DFT results

wurtzite GaN, Si-for-N substitution, charge 0, spin 1/2, about C1 symmetry, nucleus: Ga with 3 N at 1.95 Å and 1 Si at 2.22 Å, 2.22 Å from the atom with the most spin; DD-PBE0 on HSE06 geometries (remark: the isotropic part lacks core polarization); ⁶⁹Ga isotropic hyperfine coupling -58.3 MHz; axial hyperfine coupling constant b of ⁶⁹Ga (with A∥ = a + 2b) -1.97 MHz